U₂RhIn₈ in P4/mmm
functional: TM
remark: not the ground state; doubtful: it includes the strain energy of another functional's geometry
formation energy: -0.21 eV atom⁻¹